When a free-standing (101) film of 6 cation layers cut from polar orthorhombic (Pmn21) HfO2 (indexed on a 3.4 × 5.1 × 3.8 Å cell, bare, faces named by its polarization as cut) is calculated with PBEsol on r2SCAN+rVV10 geometries (remark: not checked against measurements; the film left that phase as it relaxed, and what it became depends on the search), the excess energy per surface area (mean of both faces, relative to the crystal) is 1.276 J/m², the energy relative to the bulk monoclinic (P21/c) phase is 462.1 meV per cation and the vacuum level at the polarization's positive face minus that at its negative face is 0.00 eV.